When NbAl₂LiO₆ (R3) is calculated with GGA-PBEsol, the hole mass (harmonic mean over directions) is 2.300 m_e, the shear modulus (Hill average) is 84.72 GPa, the Young's modulus (Hill average) is 217.4 GPa, the elastic constant C11 is 319.3 GPa and the elastic constant C12 is 145.4 GPa.
When USrMg₂O₆ (R3̄) is calculated with PBEsol+U+D4 (remark: without LO-TO splitting), the highest zone-center phonon is 746 cm-1.
We ran HSE on IrSbP (P2₁/c) (+1.6% (001) biaxial strain, out-of-plane dimension fixed) and found that its mean distance to the nearest neighbour is 2.433 Å, its shortest distance from Ir to its first shell of neighbours is 2.365 Å and its longest distance from Ir to its first shell of neighbours is 2.840 Å.
When Sn₃Hf₂Se₁₀ (P3̄m1) is calculated with MS-B86bl (remark: doubtful: it includes the strain energy of another functional's geometry), the formation energy is -0.69 eV/atom.
When Na₂BeGeO₄ (I4̄) is calculated with r²SCAN, the computed smallest direct gap is 4.762 eV.
We ran GGA-PBEsol on NbHf₄N₄ (I4/m) and found that its elastic constant C33 is 519.6 GPa, its elastic constant C44 is 124.3 GPa, its Poisson's ratio (Hill average) is 0.254, its longitudinal speed of sound in a polycrystal is 5.951 km/s, its transverse speed of sound in a polycrystal is 3.420 km/s and its elastic Debye temperature is 489.2 K.
When ScSmSi (I4/mmm) (-1.2% equibiaxial strain in (100)) is calculated with SevenNet-l3i5 (machine-learned potential), the energy relative to the unstrained cell is 2.097 meV/atom and the mean in-plane stress, positive in tension is -1.191 GPa.
We ran GGA-PBEsol on 211 MAX phase AlNb₂C (+2.4% uniaxial strain parallel to [112̄0]) and found that its density of states within about 0.2 eV of the Fermi level is 0.401 states/eV per atom, its energy relative to the unstrained cell is 6.433 meV/atom and its uniaxial stress, positive in tension is 6.074 GPa.